Calculated properties

## polar Pca2₁ HfO2 containing Er on 6.25% of cation sites together with compensating O-site vacancies on 1.56% of O sites, Hf30Er2O63 SQS supercell, one configuration, matched to the polar phase's (111) plane at +2% biaxial strain, own lowest-energy orientation
LDA results
remark: not checked against measurements
relative energy with respect to the ferroelectric Pca2_1 film: 0.0 meV per formula unit

## monoclinic (P21/c) HfO2 with Ba on 6.25% of the cation sites and compensating vacancies on 3.12% of the O sites, clamped to the polar phase's (111) plane at -2% biaxial strain, in its own lowest orientation, one quasi-random Hf30Ba2O62 cell
HSE06 on r2SCAN+rVV10 geometries results
remark: not checked against measurements; the monoclinic phase is strongly distorted
relative energy with respect to the ferroelectric Pca2_1 film: -23.6 meV per formula unit